Computed values

According to DFT-PBEsol, a neutral Cu vacancy (next to 6 Al and 4 Cu) in CoCu5Al4 (C2/m) (30-atom cell) has a density of states within about 0.4 eV of the Fermi level of 0.530 states/eV per atom, a spin polarisation near the Fermi level of -16.57 %, a net spin moment of the cell of 1.895 μB and a largest spin moment on one atom of 0.622 μB.
At the HSEsol level, Br substituting for S (next to 4 Ba and 2 La) in Ba5La3S8 (R-3m) (1 in 16) shows a density of states within about 0.4 eV of the Fermi level of 0.305 states/eV per atom.
At the DFT (LDA) level, an Al-for-Zn substitution in Zn3Rh2Y (P6/mmm, No. 191) (sublattice concentration 1/18) shows a density of states within about 0.4 eV of the Fermi level of 0.642 states/eV per atom.
According to HISS, an In-for-Ga substitution (site 3 of 3) in Ga4Pt3IrSr2 (C222, No. 21) (sublattice concentration 1/12) has a density of states within about 0.4 eV of the Fermi level of 0.320 states/eV per atom.
At the r2SCAN+SOC level, TaYGe (I4/mmm, No. 139) shows a density of states within about 0.4 eV of the Fermi level of 0.809 states/eV per atom.
According to DFT-r2SCAN, a neutral Rh-on-vanadium antisite defect (site 2 of 4) in RhV15 (Pm-3m, No. 221) (32-atom supercell) has a density of states within about 0.4 eV of the Fermi level of 1.233 states/eV per atom.
At the DFT-r2SCAN level, CuMoTi2 (P4/mmm, No. 123) shows a density of states within about 0.4 eV of the Fermi level of 0.929 states/eV per atom.
At the optB88-vdW level, a Ni-for-Sn substitution in hexagonal SnTi3 (sublattice concentration 1/6) shows a density of states within about 0.4 eV of the Fermi level of 1.316 states/eV per atom.
According to HISS, La4Pt (I4/m) has a density of states within about 0.4 eV of the Fermi level of 0.996 states/eV per atom.
According to DFT (LDA), Ni substituting for Pt in SrPt2GaAl (I-4m2) (1 in 10) has a density of states within about 0.4 eV of the Fermi level of 0.479 states/eV per atom.
At the DFT-HSE06 level, a neutral Ba self-interstitial in Pt3RhBa8 (R-3m, No. 166) (24-atom supercell) shows a density of states within about 0.4 eV of the Fermi level of 0.625 states/eV per atom.
At the DFT-HSE06 level, a neutral Pt-on-Sn antisite defect in SnPt6Ti (P4/mmm, No. 123) (32-atom supercell) shows a density of states within about 0.4 eV of the Fermi level of 0.429 states/eV per atom.
According to SOGGA, a Pb-for-Mg substitution (site 5 of 7) in AlZrMg14 (Amm2, No. 38) (sublattice concentration 1/28) has a density of states within about 0.4 eV of the Fermi level of 0.481 states/eV per atom.
According to DFT (LDA), a neutral S monovacancy (4-fold site) in V4PS8 (F-43m, No. 216) (26-atom supercell) has a density of states within about 0.4 eV of the Fermi level of 0.652 states/eV per atom, a spin polarisation near the Fermi level of 0.95 %, a net spin moment of the cell of 2.306 μB and a largest spin moment on one atom of 0.545 μB.
According to DFT-PBEsol, a neutral interstitial C atom in SnRh6Mg5 (C2/m, No. 12) (36-atom supercell) has a density of states within about 0.4 eV of the Fermi level of 0.351 states/eV per atom.
According to HSE06+D3(BJ), W2Nb2S5Te3 (P3m1, No. 156) has a density of states within about 0.4 eV of the Fermi level of 0.375 states/eV per atom.
According to GAM, N substituting for S in Sc2S (P63mc) (1 in 8) (remark: doubtful: the average over energy may be far from the value at the Fermi level itself, and can even change the other way) has a density of states within about 0.4 eV of the Fermi level of 0.912 states/eV per atom.
According to DFT-PBEsol, a vanadium-for-Ta substitution in Al3RhTa2 (P6_3/mmc, No. 194) (sublattice concentration 1/12) has a density of states within about 0.4 eV of the Fermi level of 0.615 states/eV per atom.
At the DFT-r2SCAN level, Ag12Ga3Sn (P4/mmm) (remark: doubtful: the k-mesh, or the interpolation on it, may be too coarse) shows a density of states within about 0.4 eV of the Fermi level of 0.331 states/eV per atom.
According to DFT-HSE06, a neutral Ag-on-Mg antisite defect in Ag3Sc3Mg2 (P-1, No. 2) (32-atom supercell) has a density of states within about 0.4 eV of the Fermi level of 0.543 states/eV per atom.
According to DFT-PBEsol, a neutral Ni monovacancy in CuNiRu (P3m1, No. 156) (27-atom supercell) has a density of states within about 0.4 eV of the Fermi level of 1.213 states/eV per atom.
At the DFT-PBEsol level, an Au-for-Pd substitution (site 1 of 2) in Pd5PtLa8 (I-4, No. 82) (sublattice concentration 1/10) shows a density of states within about 0.4 eV of the Fermi level of 1.010 states/eV per atom.
At the DFT-r2SCAN level, a neutral Pt-on-Au antisite defect (next to 5 Ag, 7 Au and 1 Pt) in Ag6Au8Pt (R-3, No. 148) (30-atom supercell) shows a density of states within about 0.4 eV of the Fermi level of 0.274 states/eV per atom.
According to vdW-DF-C09, Sc substituting for W in W2C (P-31m) (1 in 18) has a density of states within about 0.4 eV of the Fermi level of 0.500 states/eV per atom.